Calculated properties

one Si atom + free-standing SV graphene (one C vacancy)
functional: r2SCAN+rVV10
remark: r2SCAN+rVV10 missed the one such barrier measured
penetration TS energy referenced to an adatom on the defect-free sheet: -7.38 eV

one S atom on free-standing graphene with a single C vacancy
functional: rev-vdW-DF2 on r2SCAN+rVV10 geometries
remark: barely checked against measurements
deepest-site energy referenced to an adatom on the defect-free sheet: -6.32 eV